When Zn substituting for Al (next to 8 Al, 1 Co and 4 Ti) in Ti2CoAl3 (space group P4mm) (8.33% Zn) is calculated with DFT-LDA, the near-Fermi-level density of states (DOS, window half-width ≈ 0.4 eV) is 0.787 states/eV per atom, the degree of spin polarisation around EF is -0.19 %, the net magnetic moment of the simulation cell (spin only) is 0.355 μ_B and the maximum atom-resolved spin moment is 0.117 μ_B. We ran DFT-LDA on As(Sn) in GeSi2C2Sn (space group I-4m2, tetragonal) (1 out of 5) and found that its near-Fermi-level density of states (DOS, window half-width ≈ 0.4 eV) is 0.109 states/eV per atom. When Si(Al) in CoAl (cobalt aluminide) (space group P2_13, cubic) (6.25% Si doping) is calculated with DFT-LDA, the near-Fermi-level density of states (DOS, window half-width ≈ 0.4 eV) is 0.890 states/eV per atom. When In substituting for Ge in GeSi3C3Sn (space group P3m1) (1 in 4) is calculated with r2SCAN meta-GGA, the near-Fermi-level density of states (DOS, window half-width ≈ 0.4 eV) is 0.191 states/eV per atom. When ThPd (space group Pnma) is calculated with DFT (PBEsol), the near-Fermi-level density of states (DOS, window half-width ≈ 0.4 eV) is 0.883 states/eV per atom. When Cd(Ca) in Pd5Ca (space group P6/mmm, hexagonal) (1 out of 6) is calculated with r²SCAN+SOC, the near-Fermi-level density of states (DOS, window half-width ≈ 0.4 eV) is 0.776 states/eV per atom. We ran r2SCAN meta-GGA on Nb substituting for Ta in TiTaAl6 (space group Cmmm) (1 in 4) and found that its near-Fermi-level density of states (DOS, window half-width ≈ 0.4 eV) is 0.294 states/eV per atom. When a neutral Pd vacancy (site 1 of 2) in Pd3Cu (space group I4/mmm) (32-atom cell) is calculated with DFT (PBEsol) (remark: doubtful), the near-Fermi-level density of states (DOS, window half-width ≈ 0.4 eV) is 1.056 states/eV per atom. When Zn substituting for Pd (site 1 of 3) in PdPtGe (space group Pm) (16.7% Zn) is calculated with r2SCAN meta-GGA, the near-Fermi-level density of states (DOS, window half-width ≈ 0.4 eV) is 0.200 states/eV per atom. We ran r2SCAN meta-GGA on Zn(Fe) in C15 Fe2Hf (space group Fd-3m, cubic) (1 out of 16) and found that its near-Fermi-level density of states (DOS, window half-width ≈ 0.4 eV) is 0.563 states/eV per atom, its degree of spin polarisation around EF is -14.81 %, its net magnetic moment of the simulation cell (spin only) is 25.6 μ_B and its maximum atom-resolved spin moment is 2.323 μ_B. We ran r²SCAN+rVV10 on ordered Zr0.5Ti0.5O (space group P321, trigonal) and found that its near-Fermi-level density of states (DOS, window half-width ≈ 0.4 eV) is 0.127 states/eV per atom. When Al2W3Ti3C4 (space group P-3m1, trigonal) is calculated with DFT (PBE), the near-Fermi-level density of states (DOS, window half-width ≈ 0.4 eV) is 0.418 states/eV per atom. When a sheet of SnMgTiTe4 is calculated with r2SCAN meta-GGA, the near-Fermi-level density of states (DOS, window half-width ≈ 0.4 eV) is 0.444 states/eV per atom, the degree of spin polarisation around EF is 51.04 % and the maximum atom-resolved spin moment is 0.572 μ_B. When neutral V(O) (next to 1 Mo and 1 Ti) in MoTiBa2O6 (space group P4/mmm, tetragonal) (supercell of 30 atoms) is calculated with DFT (PBEsol), the near-Fermi-level density of states (DOS, window half-width ≈ 0.4 eV) is 0.288 states/eV per atom. When Zr2HfCN2 (space group P-3m1, trigonal) is calculated with rev-vdW-DF2, the near-Fermi-level density of states (DOS, window half-width ≈ 0.4 eV) is 0.287 states/eV per atom. We ran RPBE on CoS2 (space group Pa-3) and found that its near-Fermi-level density of states (DOS, window half-width ≈ 0.4 eV) is 0.486 states/eV per atom, its degree of spin polarisation around EF is 45.70 % and its maximum atom-resolved spin moment is 0.820 μ_B. Experiment gives it an ordered moment of 0.882 μB (pyrite type, single crystal, for Co, 20 K, unpolarised neutron diffraction).